fluorinated wurtzite ZnO(10-10), with 11.9 F per nm², reaction Zn* + 2 F* + SiBr4(g) → Zn vacancy + ZnFBr(g) + SiFBr3(g) at a top Zn atom (originally bonded to 4 F and 1 O), 1.34 nm² cell by ωB97M-V//r2SCAN+rVV10 (remark: r2SCAN+rVV10 missed its lab check on which materials etch; the surface is metastable, as it has a lower form) => overall reaction energy per atom removed 1.28 eV
fluorinated α-Al2O3(0001), with 10.2 F per nm², reaction Al* + 3 F* + 3 HCOOH(g) → Al vacancy + Al(HCOO)3(g) + 3 HF(g) at a top Al atom (originally bonded to 3 F and 3 O), in a rebuilt form of the surface, 1.37 nm² cell by HSE06-D3(BJ)//r2SCAN+rVV10 (remark: r2SCAN+rVV10 missed its lab check on which materials etch; the starting site has a lower form; the surface has many rebuilt forms, and lower ones may exist) => overall reaction energy per atom removed 4.38 eV
α-AlF3(11-20), reaction Al* + 3 F* + 2 Hacac(g) → Al vacancy + AlF(acac)2(g) + 2 HF(g) at a top Al atom (originally bonded to 5 F), lateral cell area of 1.39 nm² by ωB97M-V//r2SCAN+rVV10 (remark: r2SCAN+rVV10 missed its lab check on which materials etch) => overall reaction energy per atom removed 2.88 eV
a-HfOF2, reaction Hf* + 4 F* + 3 CH4(g) → Hf vacancy + HfF(CH3)3(g) + 3 HF(g) at a top Hf atom (originally bonded to 6 F), lateral cell area of 1.39 nm² by HSE06-D3(BJ)//r2SCAN+rVV10 (remark: r2SCAN+rVV10 missed its lab check on which materials etch; one site of one small amorphous model) => overall reaction energy per atom removed 9.40 eV
NiCl2(10-14) surface, reaction Ni* + 2 Cl* + 2 CH3SH(g) → Ni vacancy + Ni(SCH3)2(g) + 2 HCl(g) at a top Ni atom (originally bonded to 5 Cl), lateral cell area of 1.44 nm² by HSE06-D3(BJ)//r2SCAN+rVV10 (remark: r2SCAN+rVV10 missed its lab check on which materials etch; another spin state is close in energy) => overall reaction energy per atom removed 4.12 eV
LaF3(0001) surface, reaction La* + 3 F* + Hhfac(g) → La vacancy + LaF2(hfac)(g) + HF(g) at a top La atom (originally bonded to 9 F), lateral cell area of 1.33 nm² by HSE06-D3(BJ)//r2SCAN+rVV10 (remark: r2SCAN+rVV10 missed its lab check on which materials etch) => overall reaction energy per atom removed 5.30 eV
CoCl2(10-14), reaction Co* + 2 Cl* + H2(g) → Co vacancy + CoHCl(g) + HCl(g) at a top Co atom (originally bonded to 5 Cl), 1.49 nm² cell by HSE06-D3(BJ)//r2SCAN+rVV10 (remark: r2SCAN+rVV10 missed its lab check on which materials etch; a structure isn't fully relaxed) => overall reaction energy per atom removed 4.60 eV
HfF4(100) surface, reaction Hf* + 4 F* + CH3SH(g) → Hf vacancy + HfF3(SCH3)(g) + HF(g) at a top Hf atom (originally bonded to 6 F), lateral cell area of 1.52 nm² by ωB97M-V//r2SCAN+rVV10 (remark: r2SCAN+rVV10 missed its lab check on which materials etch) => overall reaction energy per atom removed 4.63 eV